Calculated properties

Task: estimate the r²SCAN+rVV10 result for a P atom (bonded to 3 H, and to Zr of the surface) of intact adsorbed PH3 on hydroxylated m-ZrO₂(1̄11) slab with 4.5 bridge-bonded OH per nm² of surface (adsorbed at an areal density of 0.75/nm²).
Answer: bond length P-H 1.41 Å, bond length P-Zr (to the surface) 2.95 Å and height above the adsorbate-free surface's top heavy atom 1.3 Å